{"compound": "Ta2Si", "space_group": "Pnma", "system": "(100) surface, 13.4 Å film", "method": "PET-OMat-S (machine-learned potential)", "surface energy [J/m²]": 2.94}
{"compound": "Zr2Ti4MoN7(100) surface", "space_group": "C2/m", "system": "9.6 Å thick layer", "method": "AM05", "density of states within about 0.2 eV of the Fermi level [states/eV per atom]": 0.477}
{"compound": "Ti2MoC2Si", "space_group": "P3m1", "system": "Ga_Si (6-fold site), substitution level 1/8", "method": "r2SCAN+SOC", "remark": "doubtful: the cells may differ in a second way, such as a distortion that only some of them made, so their differences needn't come from the stated change", "substitution energy [eV]": -0.14}
{"compound": "VGe2", "space_group": "I4/mmm", "system": "neutral V vacancy, 27-atom cell, V-rich", "method": "r2SCAN+D3(BJ)", "formation energy [eV]": 3.26}
{"compound": "Cs2IrClBr5", "space_group": "I4mm", "method": "PBEsol", "transverse speed of sound in a polycrystal [km/s]": 1.069, "elastic Debye temperature [K]": 111.8}
{"compound": "V8GaC4", "space_group": "P-1", "system": "neutral V vacancy (site 2 of 4), 26-atom cell", "method": "r2SCAN", "density of states within about 0.4 eV of the Fermi level [states/eV per atom]": 0.609}
{"compound": "RuFeIr6", "space_group": "P4/mmm", "system": "Os substituting for Fe, 1 in 4", "method": "PBEsol", "density of states within about 0.4 eV of the Fermi level [states/eV per atom]": 0.956, "spin polarisation near the Fermi level [%]": 2.42, "net spin moment of the cell [μB]": 1.829, "largest spin moment on one atom [μB]": 2.517}
{"compound": "ordered In0.25Al0.75BAs2", "space_group": "Cm", "system": "As_B^× (site 2 of 4), 48 atoms per supercell", "method": "LDA", "density of states within about 0.4 eV of the Fermi level [states/eV per atom]": 0.110}
{"compound": "In4GaAlSb6", "space_group": "P3m1", "system": "neutral In vacancy (site 1 of 4), 36-atom cell, from the pure elements", "method": "TM", "remark": "doubtful: it includes the strain energy of another functional's geometry", "formation energy [eV]": 2.15}
{"compound": "ordered LaNi2Ge0.5Si1.5", "space_group": "P-4m2", "system": "La_Ni^× (site 2 of 3), 30-atom cell, μi = μi(pure element)", "method": "PBEsol", "formation energy [eV]": 2.91}
{"compound": "TiPtAu", "space_group": "I4mm", "method": "TASK", "density of states within about 0.2 eV of the Fermi level [states/eV per atom]": 0.399, "mean Fermi velocity [10⁵ m/s]": 4.811}
{"compound": "NbSi4C5", "space_group": "I-4m2", "system": "V_C^× (site 2 of 3), 50-atom cell, μi = μi(pure element)", "method": "r2SCAN+rVV10", "remark": "doubtful: the cells may differ in a second way, such as a distortion that only some of them made, so their differences needn't come from the stated change", "formation energy [eV]": 4.41}
{"compound": "Sc2Co3In", "space_group": "P63/mmc", "method": "PBEsol", "formation energy [eV per atom]": -0.28}
{"compound": "TaSn2S4Se2", "space_group": "Cm", "method": "LDA", "remark": "doubtful: it includes the strain energy of another functional's geometry", "formation energy [eV per atom]": -0.57}
{"compound": "CoGa2(010) surface", "space_group": "Cmcm", "system": "12.6 Å thick layer", "method": "PBEsol", "work function [eV]": 4.04}
{"compound": "AgCu8Se6", "space_group": "R-3", "system": "I substituting for Se, 1 in 12", "method": "PBEsol", "density of states within about 0.4 eV of the Fermi level [states/eV per atom]": 0.479}